With DFT (LDA), we obtain for perovskite SrSnO3 ((111) film at +2% biaxial strain, space group P21/c) (remark: not checked against measurements) a strain energy E$_{strain}$ relative to the zero-stress cell of 41.4 meV per formula unit and a mean in-plane stress (positive for tension) of 5.3 GPa.
With DFT (r2SCAN), we obtain for an In atom (with a share of the trapped electrons; neighbours O at 2.06, 2.17, 2.24 and 2.43 Å; nearest metal Ga at 2.57 Å; 4.96 Å from the defect) at an O vacancy holding one H (charge -1; as H on metal; the missing O was bonded to 2 Ga and 1 Zn; nearest metals Zn at 1.9 Å, Ga at 2.0 Å, Ga at 2.7 Å, Ga at 3.2 Å and In at 3.4 Å) in amorphous indium gallium zinc oxide with an atomic ratio of In:Ga:Zn = 1:3:2 (remark: such values missed their lab check, which had only other elements; a learned potential made the glass; metals trap two of the electrons, and in HSE06 such forms are almost never as stable as charge +1) a QCC C_Q for In-115 of 522 MHz and a η (EFG) of 0.73.
With PBE0-D3(BJ)//ωB97M-V, we obtain for the gas-phase reaction Mo(O)HBr3 → MoOBr2 + HBr (remark: not checked against measurements; the products need a change of spin) a one-step activation enthalpy at 298 K of 78.2 kJ mol⁻¹.
Calculations on the etch step *SnF + *O + HF(g) + H2O(g) → *SnF-F + *O-H + H2O(g) (HF splitting its H-F bond over SnF and O, with H2O as the proton's relay) on fluorine-covered rutile SnO$_2$(110) slab with 4.7 atop and 4.7 bridge-site F atoms per nm² (simulation cell with a 1.29 nm² cross-section parallel to the surface) with r²SCAN+rVV10 (remark: sensitive to the slab's thickness; the saddle covers only a later part of the step) yield a r(Sn-F) at the TS, bond formed of 3.66 Å, a O-H distance at the transition state (a bond that the reaction forms, shorter of two) of 0.99 Å, a O-H distance at the transition state (a bond that the reaction forms, longer of two) of 2.91 Å, a F-H separation at the saddle point (bond broken in the reaction) of 1.93 Å, an O-H separation at the saddle point (bond broken in the reaction) of 0.98 Å and a minimum possible magnitude of the TS imaginary frequency of 131 1/cm.
With LC-ωPBE-D3(BJ)/SMD//B3LYP-D4 with no outer waters, we obtain for the aqueous equilibrium [TeO(OH)5]⁻ + C2H2O4 ⇌ [TeO(C2O4)(OH)3]⁻ + 2 H2O (ligand, in any protonation state: oxalate) (remark: not checked against measurements, and ωB97M-V/SMD's mean absolute error on binding constants is 8.1 log units) a base-10 logarithm of the equilibrium constant at 25 °C of 6.4.
Calculations on the first transition state in the aqueous cleavage of the Zn-O bond of Zn(OH)(H2O)2-OZn(OH)(H2O)2 (a cluster model of an oxide of In, Ga, Zn or Sn, such as IGZO or ITO) by H2O2 (keeping its O-O bond) (3 further explicit waters, etchant at 1 mol/L, a path on which the metal first binds the new group; at this point: Zn-O forms and 2 H transfers) with B3LYP-D4/C-PCM yield a Zn–O_LG distance (LG: leaving group) of 2.009 Å, a magnitude of the imaginary vibrational frequency of 745 1/cm, a length of the partially formed Zn-O bond of 2.213 Å and a bond angle between the attacking and departing groups of 94 degrees.
With HSE06-D3(BJ)//r²SCAN+rVV10, we obtain for the etch step *Hf + *OH + HCl(g) + H2O(g) → *Hf-Cl + H2O(g) + H2O(g) (HCl turning OH into H2O, with H2O as the proton's relay) on hydroxylated monoclinic HfO2(-111), with 2.3 terminal OH and 2.3 bridging OH per nm² (1.31 nm² cell) (remark: not checked against measurements; a better way to the gas may need less) an energy to desorb both gaseous products of 2.48 eV.
With r²SCAN+rVV10 with HSE06 band edges, we obtain for a $\mathrm{Gd_{B}}$ center in hexagonal boron nitride (at the chemical-potential limit giving the lowest formation energy, Δμ(Gd) = -2.83 eV, Δμ(B) = -1.77 eV (elemental references)) (remark: not converged with the cell's size; an unsure finite-size correction; the guest's 4f shell is frozen; not checked against measurements) a defect formation energy at the valence band maximum (q = +2) of 3.89 eV.
With ωB97M-V//r²SCAN+rVV10, we obtain for the reaction InCl3(PMe3)* + 3 H* (on O) → In vacancy holding 3 H + InCl3(PMe3)(g) at a top In atom (originally bonded to 5 O) on In$_2$O$_3$ (bixbyite), (111) surface, no adsorbates (simulation cell with a 1.78 nm² cross-section parallel to the surface) (remark: not checked against measurements; a state may be metastable; the last uptake includes an O atom's return to its site) an E$_{des}$ of the etch product of 2.68 eV.
With DFT (r2SCAN), we obtain for w-GaN:Lu with Lu at 16.7% of cation sites ((0001) film, -2% biaxial strain, one Ga$_{40}$Lu$_8$N$_{48}$ SQS, single-domain) (remark: the same calculation in r2SCAN+rVV10 missed its lab check) an effective thin-film piezoelectric coefficient d$_{33}$,f (substrate-clamped, along the surface normal) of 2.22 pm/V.
With ωB97M-V//r²SCAN+rVV10, we obtain for the reaction N-AlMe2* + H → N-AlMe* + CH4 (ligand's removal by a hydrogen atom; following N-H* + AlMe3 → N-AlMe2* + CH4; the grafted Al is bonded to one N and one NH2 of the surface) on AlN(10-10) surface with every top-layer Al capped by one NH$_2$ and every top-layer N capped by one H (cell cross-section 0.93 nm² parallel to the surface) (remark: not checked against measurements) a ΔE$_{ads}$ before reaction (negative if bound) of -0.05 eV, a reaction energy from separated reactants to separated products of -0.96 eV, an energy of the adsorbed products relative to the separated reactants, before desorption of -1.14 eV and an energy cost of desorbing the gaseous product from the surface of 0.17 eV.
Calculations on H$_2$O* dissociation into OH* and H* on the Si-terminated C49-TiSi$_2$(021) surface (a < c < b) with optB88-vdW//rev-vdW-DF2 (remark: the same calculation in rev-vdW-DF2 missed its lab check; the surface itself rearranges) yield an activation barrier relative to the adsorbed reactant of 0.14 eV and an apparent activation barrier, referenced to the gas-phase reactant of -0.26 eV.
Calculations on tetragonal P42/nmc Hf$_{0.5}$Zr$_{0.5}$O$_2$ with Sr substituting 3.12% of the cation sites and charge-compensating vacancies on 1.56% of the O sites (epitaxially strained to the (111) plane of the polar phase at +2% biaxial strain, in its own lowest-energy orientation, single Zr$_{16}$Hf$_{15}$SrO$_{63}$ SQS) with r²SCAN+rVV10 (remark: this method missed its lab check; the tetragonal cell is distorted, and is tetragonal only on average) yield a mean static relative permittivity at constant strain of 40.0, a static κ normal to the film at fixed strain, fourfold axis about 55° off the film normal of 33.3, a smallest principal component of the clamped static dielectric tensor of 20.9, an intermediate principal static dielectric constant (strain-clamped) of 42.8 and a greatest principal value of the static relative permittivity tensor at zero strain change of 56.4.
With PBEsol on HSE06 geometries, we obtain for Sn on Si's site next to interstitial Si in diamond cubic Si [Fd-3m] (charge +1, spin 1/2, about Cs symmetry, nucleus: Si with 5 Si at 2.34 to 2.45 Å, 2.44 Å from the atom with the most spin) (remark: this charge is never the stable one) a Voronoi atomic spin population ρ of 0.040 electrons.
With HSE06 ΔSCF, we obtain for an O atom (bonded to 3 Hf at 2.06 to 2.16 Å; 3.5 Å from the defect's centre; 3.1 Å into the monoclinic HfO2 from the interface) at an O vacancy with added 2 H (charge +2; 0.9 Å into the monoclinic HfO2 from the interface) in a stack of monoclinic HfO$_2$(001) slab supported on non-crystalline SiO$_2$ (remark: atoms' shifts narrowly missed their lab check; one small model of the interface) a ΔE$_B$(O 1s) relative to the same atom in the defect-free system of 0.59 eV.
Calculations on interstitial Cu in GeAsSe [Pnna] with DD-RSH-CAM (remark: not converged with the cell's size; a lower state may be missing; less sure for a partly filled d or f shell; this method missed its lab check) yield a transition level ε(+/-) measured from the VBM of 2.11 eV and a transition level ε(+/-) measured down from the CBM of 0.37 eV.
Calculations on the reaction 2 N (adatoms) → N2(g) (desorption of a group V dimer) at two adatoms in neighbouring hollows (bare N and bare N) on clean GaN(0001) with N adatoms, strained by +3.0% in its plane (not counting the cost of moving one adatom there from the 2×2 pattern, 1.11 nm² cell) with transition-state theory on r²SCAN+rVV10 (remark: not checked against measurements; a spin crossing wasn't calculated; the surface rearranged as it relaxed) yield a log10(k/s⁻¹) at 700 °C of -1.3, a log10(k/s⁻¹) at 900 °C of 1.3 and a log10(k/s⁻¹) at 1100 °C of 3.1.
Calculations on Ti in the symmetric tilt Σ3(111)/[1-10] GB of fcc Al (one solute per 0.83 nm² of boundary area) with DFT (r2SCAN) (remark: this method missed its lab check; may depend on the cell's size) yield a lowest segregation energy, referenced to a substitutional site in bulk Al (negative values favour segregation) of 0.00 eV.
With RPBE on rescaled rev-vdW-DF2 geometries, we obtain for substitutional Si at a lattice site 3.9 Å below the stepped Ru(10-15) surface (remark: the same calculation in rev-vdW-DF2 missed its lab check on pure metals) a formation energy of substitutional Si on the Ru site (referenced to the elemental solids) of -0.45 eV.
Calculations on the reaction [C6H4N3]* + MoO2Cl2 → Cl* + [C6H4N3]MoO2Cl at a full inhibitor layer of benzotriazole (bound by benzotriazole + OH* → C6H4N3* + H2O; 2.1 per nm²), less one molecule per cell, on a-SiO$_2$ with a surface OH coverage of 4.1 per nm² (cell footprint 1.45 nm²) with r²SCAN+rVV10 (remark: an unconfirmed saddle; one patch of a glass that a learned potential made; the reference layer relaxed to a lower form; the slab has a lower form) yield a reacting Mo···N separation at the transition state of 3.06 Å, a reacting Cl···Si separation at the transition state of 2.18 Å, a reacting Mo···Cl separation at the transition state of 2.72 Å and a reacting N···Si separation at the transition state of 2.52 Å.
Calculations on a $\mathrm{Na_{i}}$ center in hexagonal tungsten carbide [P-6m2, hexagonal] with DFT (r2SCAN) yield a partial charge on sodium from Bader analysis of 0.65 e, a Na site moment, m(Na) of 0.0 Bohr magnetons, a trace of the relaxation volume tensor of 13.6 Å³, a minimum Na-C distance of 1.90 Å and a minimum Na-W distance of 2.32 Å.
With DFT (r2SCAN), we obtain for the Si-terminated (111) surface of fluorite NiSi$_2$ after random deposition of 4.0 O atoms/nm² and annealing (configurational average over 2 samples, terminating layer 0.78 Å above the subsurface (Ni) layer as cut, surface cell of 151 Å²) (remark: not checked against measurements) a k∥-conserving fraction of electron reflection of 0.61 and an electron band-switching probability on reflection of 0.35.
With ωB97X-D3(BJ), we obtain for gaseous SeMe(vinyl) (name: methyl(vinyl)selenium) a shortest Se–C bond length (central atom to ligand) of 1.886 Å, a longest centre–ligand distance r$_{max}$(Se–C) of 1.932 Å and an angle C-Se-C of 99 degrees.
With r²SCAN+rVV10//rev-vdW-DF2, we obtain for the decomposition of adsorbed cyclo[CH$_2$CH$_2$CHCHCH] to adsorbed cyclopentadiene and an adsorbed hydrogen atom on the Hf/N-terminated (100) face of HfN (remark: not checked against measurements; the program warned about an electronic state) a reaction energy with each species adsorbed separately of -0.29 eV.